Formula, Symmetry, Functional, Energy separation between the two highest valence bands [eV]
AlSiTe3, P-31m, r²SCAN+rVV10, 0.00
K2AuTaS4, "Fddd, No. 70", r²SCAN+rVV10, 0.04
YBi3O4Cl4, "Pmm2, No. 25", r²SCAN+rVV10, 0.18
RbTlBeF4, "P2_1/m, No. 11", r2SCAN, 0.00
La9In5S21, R3, r2SCAN, 0.02
RbNa2PS4, P-421c, r²SCAN+rVV10, 0.09
GaRhMoO6, "P4_2nm, No. 102", r2SCAN, 0.00
K2Be3SiAs4, "C222, No. 21", r2SCAN, 0.00